DFT results

Task: estimate the r2SCAN meta-GGA result for WOBr2 in No. 12.
Answer: width of the transparency window above the lowest plasmon 0.66 eV, hyperbolic bandwidth 2.03 eV, C*ab 26, perceptual lightness L* 63, CIE a* 6 and b* component in CIE L*a*b* color space 26

Q: What does r2SCAN+rVV10 give for ZnBN in No. 166?
A: The width of the transparency window above the lowest plasmon is 0.00 eV, the hyperbolic bandwidth is 0.43 eV, the C*ab is 21, the perceptual lightness L* is 75, the CIE a* is 2 and the b* component in CIE L*a*b* color space is -21.

Task: estimate the r2SCAN meta-GGA result for CuHgS2 in I-42d.
Answer: width of the transparency window above the lowest plasmon 0.50 eV, hyperbolic bandwidth 0.00 eV, C*ab 27, perceptual lightness L* 40, CIE a* -1 and b* component in CIE L*a*b* color space -27

Q: What does r2SCAN meta-GGA give for Ag4TeS7 in No. 146?
A: The width of the transparency window above the lowest plasmon is 0.00 eV, the hyperbolic bandwidth is 0.00 eV, the C*ab is 12, the perceptual lightness L* is 41, the CIE a* is -6 and the b* component in CIE L*a*b* color space is -11.

Task: estimate the r2SCAN meta-GGA result for PtB in No. 194.
Answer: width of the transparency window above the lowest plasmon 0.00 eV, hyperbolic bandwidth 0.00 eV, minimum plasma energy over polarizations 7.19 eV and −ε1/ε2 at 633 nm 0.00

Task: estimate the r2SCAN+rVV10 result for TiSiN2F in R3m.
Answer: width of the transparency window above the lowest plasmon 1.59 eV, hyperbolic bandwidth 1.08 eV, C*ab 15, perceptual lightness L* 36, CIE a* -1 and b* component in CIE L*a*b* color space -15

Task: estimate the r2SCAN meta-GGA result for RbAu in No. 141.
Answer: width of the transparency window above the lowest plasmon 0.07 eV, hyperbolic bandwidth 0.43 eV, C*ab 42, perceptual lightness L* 75, CIE a* 2 and b* component in CIE L*a*b* color space 42

Task: estimate the r2SCAN+rVV10 result for Li2RaBi2 in No. 129.
Answer: width of the transparency window above the lowest plasmon 0.25 eV, hyperbolic bandwidth 1.19 eV, C*ab 27, perceptual lightness L* 51, CIE a* 20 and b* component in CIE L*a*b* color space -18